Simulation summary

HfPdAgAl in F4̄3m by PET-OMAD-S (machine-learned potential) -> bulk modulus B_0 141 GPa
MgV2F6 in C2/m by r²SCAN+D3(BJ) (remark: not the ground state) -> avg. NN distance at the F site (3 neighbors) 2.060 angstrom
Ba₂SrH₃O₃Br₃ in R3, +1% uniaxial strain along [11-20] by HSE06+BSE -> refractive index at 589 nm including excitonic effects 1.917
CaIrNiSi2 in I-4m2 by PBEsol -> bulk modulus B_0 129 GPa
Ti3Mo2Ge3C8 in P3m1 by HSE06 -> E_form 0.27 eV atom⁻¹
Cs₂Mg₂PAs in P4mm by PET-MAD-S 1.6 (machine-learned potential) -> elastic modulus C44 16.12 GPa, ν (Hill average) 0.170, v_L (polycrystal) 3.473 km s⁻¹, polycrystalline shear wave velocity 2.190 km s⁻¹, θ_D from elastic constants 231.2 K
CsCl-type RhIn, +0.8% biaxial strain in the (110) plane by PBEsol (remark: without LO-TO splitting) -> highest phonon wavenumber at q = 0 (without LO–TO splitting) 183 cm^-1
HfTiCSi in Pmn2₁ by HSE06 -> mean density of states in a window of roughly ±0.2 eV centred on E_F 0.269 states/eV per atom
Ag₂CuSi in P4/mmm by rev-vdW-DF2 -> mean density of states in a window of roughly ±0.2 eV centred on E_F 0.316 states/eV per atom, mean Fermi velocity ⟨v_F⟩ 9.365 10⁵ m/s
hexagonal WC in P-6m2 by PBEsol -> frequency of the lowest Γ-point optical mode (negative values denote imaginary frequencies) 590.2 cm^-1
Ga₄CO₄ in I4̄ by PBEsol -> E_form -1.34 eV atom⁻¹
KRb₃Ag₂Sb₂ in Pm by PBEsol -> G_H 8.22 GPa, VRH Young's modulus 21.37 GPa, max. Γ phonon freq. (computed cell) 194.2 cm^-1, ΔE_mix vs. Cmcm Rb₂AgSb and Cmcm K₂AgSb 2.272 meV/atom, ν (Hill average) 0.300, v_L (polycrystal) 2.560 km s⁻¹